Simulation summary

Zn2GaPN4 (I-4) was studied in DFT-HSE06, where its computed smallest direct gap equals 4.41 eV.